V_O + 2 H near the m-HfO₂(001)/a-SiO₂ interface (2.0 Å deep in a-SiO₂, measured from interface 1) was studied in HISS (remark: one site in one model; shallow levels aren't counted; the passivant doesn't stay bonded at the defect), where its lowest-formation-energy charge state at the VBM of monoclinic HfO₂ equals 4 e and its lowest-formation-energy charge state for EF at the conduction band edge of m-HfO₂ equals 0.00 e.